DFT results

RPBE on rescaled r²SCAN geometries run on TiTaN2 (I41/amd, no. 141), V_Ti–H complex (remark: not checked against measurements; the real crystal is probably full of vacancies, unlike this ideal one) finished: log₁₀ cv for 50% H trapping at 100 °C (cv in vacancies per host atom) = -15.1, log₁₀ cv for 50% H trapping at 400 °C (cv in vacancies per host atom) = -8.5, log₁₀ cv for 50% H trapping at 800 °C (cv in vacancies per host atom) = -5.5
r²SCAN run on NbSi2 (P6222), H trapped at a vacancy of Nb (remark: not checked against measurements) finished: log₁₀ cv for 50% H trapping at 100 °C (cv in vacancies per host atom) = -7.8, log₁₀ cv for 50% H trapping at 400 °C (cv in vacancies per host atom) = -4.7, log₁₀ cv for 50% H trapping at 800 °C (cv in vacancies per host atom) = -3.3